BeSiN2 in P-4m2, tetragonal (temperature: 300) was studied in r²SCAN, where its κ_L,c(300 K) from DFT (r2SCAN) + phonon BTE equals 172.84 W m⁻¹ K⁻¹.

Tl2Ta2SiBAsO12 in P212121, orthorhombic was studied in r²SCAN, where its net spin moment equals 0.00 μB per atom.

ZnAlGeN3 in C222, orthorhombic was studied in HSE06, where its theoretical VBM–CBM gap equals 3.38 eV.

Ca4LaN3 in R-3m was studied in vdW-DF-cx, where its E_f equals -1.02 eV per atom.

Within r²SCAN, NdDyBiO4Cl in P4mm, tetragonal (carriers: electrons, per-atom: 0.02) is found to have a superconducting critical temperature T_c with 0.02 added electrons per atom in r2SCAN of 0.0 K, a T_c (anisotropic, r2SCAN, 0.02 e⁻/atom doping) of 0.0 K, an e-ph coupling parameter for 0.02 excess electrons per atom using the r²SCAN functional of 0.23 and a logarithmic moment ω_log of the r2SCAN Eliashberg spectral function at a doping level of 0.02 e⁻/atom of 27.7 meV.

a (10-1)-oriented TiSnF6 surface in P1, triclinic was studied in r²SCAN, where its surface energy σ equals 0.23 J/m2.

LiVS2 in C2/m, monoclinic was studied in r2SCAN+rVV10, where its theoretical Kane parameter E_p for the transition across the lowest direct bandgap equals 0.21 eV.

MgSi(BO3)2 in R-3, rhombohedral (temperature: 300) was studied in r²SCAN, where its κ_L,c(300 K) from DFT (r2SCAN) + phonon BTE equals 16.72 W m⁻¹ K⁻¹.

Fe3Rh2TeSe12 in P2/m, monoclinic was studied in r²SCAN, where its net spin moment equals 0.00 μB per atom.

Within r2SCAN+rVV10, Cs2RbAg2GaS4 in P21/c, monoclinic (temperature: 300) is found to have a κ_L,c(300 K) from DFT (r2SCAN) + phonon BTE of 0.32 W m⁻¹ K⁻¹.

a (10-14)-oriented SrTaN2 surface in R-3m, rhombohedral was studied in r²SCAN, where its vacuum work function equals 1.50 eV.

SrThP2 in R-3m was studied in r2SCAN+rVV10 (remark: without LO-TO splitting), where its highest phonon wavenumber at q = 0 (without LO–TO splitting) equals 284 cm-1.

(SF3)(BF4) in P213, cubic (element: S) was studied in BSE on r2SCAN, where its redshift of the first sulfur K-edge peak from the conduction band onset by the Bethe-Salpeter equation equals 7.9 eV and its X-ray linear dichroism (XLD) at the sulfur K edge equals 0.00 Mb.

Within r²SCAN, L10 PdHg is found to have a net spin moment of 0.00 μB per atom.

Within GW (G₀W₀@r2SCAN), AlP in P42/mnm, tetragonal is found to have a theoretical VBM–CBM gap of 2.89 eV. In experiments on AlP (zincblende, F-43m), the band gap is 2.52 eV (300 K, indirect).

Within r²SCAN, VS2 in I-42d is found to have a cell volume per atom of 24.2 Å^3/atom.

Ni2AlSi3 in R3m was studied in r²SCAN, where its K_0 equals 165 GPa.

Within HSE06, SrAg2GeS4 in I-42m, tetragonal is found to have a theoretical E_g (direct) of 1.92 eV.

Within r2SCAN+rVV10, Co2Al2Ge in P-4c2 is found to have an E_f of -0.17 eV per atom.

GdTiTaO6 in Pna21, orthorhombic (temperature: 300) was studied in Boltzmann equation in r2SCAN+U (remark: without scattering by spins), where its κ_l,avg at T = 300 K from r²SCAN+U equals 5.65 W m⁻¹ K⁻¹, its minimum over directions of the lattice thermal conductivity κ_l at 300 K from Boltzmann transport using r2SCAN with a Hubbard U correction equals 4.38 W m⁻¹ K⁻¹ and its κ_lat anisotropy ratio (max/min) at 300 K from BTE calculations using r2SCAN with a Hubbard U correction equals 1.66.

Within r2SCAN+rVV10, Hg2CdZnSeS3 in P21, monoclinic is found to have a cell volume per atom of 24.4 Å^3/atom.

LuHfIrPtSb2 in R3m, rhombohedral was studied in r2SCAN+rVV10, where its net spin moment equals 0.00 μB per atom.

Within r2SCAN+rVV10, In6Ga2SeS7 in R3m, rhombohedral is found to have an E_f of -0.69 eV per atom.

Within r²SCAN, ScTeS in C2/m, monoclinic is found to have a net spin moment of 0.00 μB per atom.